Calculated properties

- AuCu in Pm-3m, Zr substituting for Au, 1 in 16: DFT-PBEsol density of states within about 0.4 eV of the Fermi level 0.302 states/eV per atom
- SrPO3F in P21/c: DFT-r2SCAN formation energy -3.11 eV/atom
- Nb5W4 in #139, (110)-oriented surface, 13.7 Å thick layer: DFT-PBEsol density of states within about 0.2 eV of the Fermi level 0.842 states/eV per atom
- Y5ScIn2N2 in #139: r2SCAN+rVV10 (remark: doubtful: it includes the strain energy of another functional's geometry) energy of mixing from Sc3InN and Y3InN in the Pm-3m structure 14.61 meV/atom
- Sc2Ge3S3Te3 in #160, Mg_Sc defect (3-fold site), 1 of 6 replaced: r2SCAN+rVV10 substitution energy 0.94 eV
- Au3O4 in P21/c: DFT-PBEsol (remark: without LO-TO splitting) highest zone-center phonon frequency 583 cm-1
- VWMoRu in #216, (110)-oriented surface, 4.3 Å thick layer: DFT-HSE06 density of states within about 0.2 eV of the Fermi level 0.621 states/eV per atom
- LaZnAl in #62, (010)-oriented surface, 9.3 Å thick layer: DFT-PBEsol surface energy 1.20 J/m2